NaCl-type praseodymium(II) oxide, lanthanum dopant on a praseodymium site, site fraction 1/16 by HSE12 → M_tot per cell 32.45 μB, largest on-site spin moment 2.195 μB
MnPd4Cu4 (I4/mmm), (110) facet, 11.1 Å slab by r2SCAN → net magnetic moment μ 0.51 Bohr magnetons per atom
RuPt (C2/m), zinc dopant on a platinum site, site fraction 1/18 by r2SCAN → substitution energy E_sub -0.77 eV
ordered AuBr0.5I0.5 (P4_2cm), freestanding sheet, N = 2 layers by optB88-vdW (remark: doubtful) → VBM depth below vacuum 4.64 eV